Calculated properties

crystal & symmetry & system & functional & result \\
\hline
Hf4Al2Si3Ge & Cm & - & r2SCAN & mean bond length at the Si site for 9-fold coordination 2.678 Å; mean bond length at the Ge site for 9-fold coordination 2.700 Å \\
KRhSe2 & R3m & +3% biaxial strain in the (0001) plane & TASK & calculated E_g 1.30 eV \\